Crystal; Case; Theory; Remark; Result
Si(100)-(2×1), with one NH2 and one H on each dimer, and every NH2 on the same side of the row; reaction N-H* + SiH2Cl2 → N-SiH2Cl* + HCl (first ligand exchange), 1.18 nm² cell; ωB97M-V//r2SCAN+rVV10; "r2SCAN+rVV10 missed its lab check on barriers; a barrierless path may exist; a lower path may exist; the saddle covers only part of the step"; "activation energy referenced to an intermediate 0.31 eV; E_TS relative to separated reactants -0.16 eV; ΔE‡_overall, largest rise from any state to a subsequent one, desorption step included 0.51 eV"
H/Ge(110) surface, H-covered everywhere but the reaction site; reaction SiHCl3(g) → SiCl3* + H* (dissociative adsorption) at two bonded surface atoms (bare Ge and bare Ge), 1.36 nm² cell; r2SCAN+rVV10; this method missed its lab check on barriers; "activation energy from the adsorbed state 0.86 eV; E_TS relative to separated reactants 0.47 eV; reverse activation energy 2.07 eV; overall kinetic barrier (largest cumulative energy climb between any state and a later one) 0.86 eV"
hydroxylated α-cristobalite SiO2(101) with 4.9 single silanols per nm²; "reaction O-GaMe2* + O3 → O-GaMe(CH2-OOOH)* (oxidant's insertion; following O-H* + GaMe3 → O-GaMe2* + CH4; the grafted Ga is bonded to one O and one OH of the surface), 1.63 nm² cell"; ωB97M-V//r2SCAN+rVV10; "not checked against measurements; an electron probably moves on adsorption; one determinant describes ozone poorly; the surface has already gained unpaired spins"; activation energy from the adsorbed state 0.88 eV
clean (10-10) facet of GaN; "etch step (*N)2(*NH)GaCl → the surface without it + GaCl(g) (GaCl leaving; once the site has reacted with 1 HCl), 0.99 nm² cell"; RPBE//r2SCAN+rVV10; "not checked against measurements; a higher saddle may lie on the way; a spin crossing wasn't calculated; it's only for a move to another site; the saddle covers only part of the step; the saddle may be that of another motion"; "E_a 2.91 eV; reverse barrier from the adsorbed products 0.19 eV; ΔE_overall (maximum of later-state minus earlier-state energy, incl. desorption) 4.91 eV"